Pt2FeAl (P4/mmm)
functional: r2SCAN
magnetization M: 0.0 μB/atom

rhombohedral LiCa3SbO6 (No. 167)
functional: r2SCAN
magnetization M: 0.0 μB/atom